ScCoNiSi2 (I-4m2) | r²SCAN | shear modulus 85.3 GPa | Young's modulus 216 GPa | Poisson ratio 0.27 | density 5.32 g/cm³ | hydrostatic bulk modulus 154 GPa | universal anisotropy index 0.09